| compound | symmetry | system | method | calculated band gap [eV] | experiment |
|---|---|---|---|---|---|
| polar orthorhombic hafnium(IV) oxide | Pca21 | -1% uniaxial strain parallel to [100] | GGA-PBEsol | 4.3 | HfO2 (phase not stated): band gap = 5.6 eV (approximate, gate dielectric) |